Computed values

Formula, System, Functional, Remark, Result
amorphous HfO2 with 6.7×10¹⁴ OH/cm², "reaction butanal → C4H7O* + H* (as an enolate), A = 1.19 nm² per cell", HSE06-D3(BJ)//r²SCAN+rVV10, not checked against measurements; one patch of a glass that a learned potential made, "ΔEr for forming the adsorbed products from the non-interacting reactants, with the surface annealed -1.02 eV"
HCl* dissociation into Cl* and H* on N-covered Rh(111) (6.0 N atoms nm⁻²), in-plane cell area 1.01 nm², rev-vdW-DF2, not checked against measurements; the layer rearranges into a lower form than its reference; the layer has a lower arrangement that the search missed, "reaction energy E_rxn, non-interacting separate adsorbates -0.62 eV"
reaction MoCpN* → MoN* + (Cp)* on Mo(110), -, RPBE//rev-vdW-DF2, this method puts whole depositions too far uphill, "reaction energy E_rxn, non-interacting separate adsorbates 0.32 eV"
4H-SiC(11-20) that is otherwise covered with H, "reaction SiCl2(g) → SiCl2* (addition to dangling bonds; the Si atom bridges the two sites) at two bonded surface atoms (bare Si and bare C), A = 1.07 nm² per surface cell", rev-vdW-DF2//r²SCAN+rVV10, not checked against measurements, reaction energy from separated reactants to product -1.87 eV
step in which adsorbed AlH3Cl and adsorbed TiCl3 react to give adsorbed TiHCl3 and adsorbed AlH2Cl on Al-terminated Al3Ti(110), -, rev-vdW-DF2, this method puts whole depositions too far uphill, "reaction energy E_rxn, non-interacting separate adsorbates -0.49 eV"
amorphous TiO2 with 4.1×10¹⁴ OH/cm², "reaction RuCp2 → Ru(C5H5)* + C5H5* (RuCp2 = bis(cyclopentadienyl)ruthenium), A = 1.46 nm² per cell", optB88-vdW//r²SCAN+rVV10, not checked against measurements; one patch of a glass that a learned potential made; the product is barely a minimum, "ΔE, separated reactants → adsorbed products 1.08 eV"
"Cu (111), bare", "reaction BuCCH → C6H9* + H* (by C-H scission; BuCCH = 1-hexyne), A = 0.88 nm² per cell", optB88-vdW//r²SCAN+rVV10, not checked against measurements, "ΔE, separated reactants → adsorbed products -1.03 eV"
cleavage of IrCl(CO)* into IrCl* and CO* on IrSi(011) terminated by Si (axis convention b < a < c), -, RPBE//rev-vdW-DF2, this method puts whole depositions too far uphill, "reaction energy E_rxn, non-interacting separate adsorbates 0.64 eV"
the reaction Al(CH3)Cl2* → Al(CH3)Cl* + Cl* on Ni(111), -, RPBE//rev-vdW-DF2, this method puts whole depositions too far uphill; a bond is so stretched that an adsorbate may be little more than its pieces, "reaction energy E_rxn, non-interacting separate adsorbates -0.20 eV"
the reaction CH3C* + O* → CH2C* + OH* on Ru(10-15), -, RPBE//rev-vdW-DF2, not checked against measurements, "reaction energy E_rxn, non-interacting separate adsorbates 0.03 eV"
"TiN (100), bare", "reaction RuCp2 → C10H9Ru* + H* (by C-H scission, with the H going to the surface's N; RuCp2 = bis(cyclopentadienyl)ruthenium) at a full inhibitor layer of butanethiol (bound by BuSH → C4H9S* + ½ H2; 5.6 per nm²), less one molecule per cell,, A = 1.78 nm² per cell", rev-vdW-DF2//r²SCAN+rVV10, not checked against measurements; other bonds change too; the reference layer relaxed to a lower form, "ΔE, separated reactants → adsorbed products 2.70 eV"
CCHCHCC(ads) → CHCHC(ads) + C2(ads) on mixed-terminated (Al/Sc) Al3Sc(111), -, r²SCAN+rVV10//rev-vdW-DF2, not checked against measurements; the surface itself rearranges, "reaction energy E_rxn, non-interacting separate adsorbates -0.17 eV"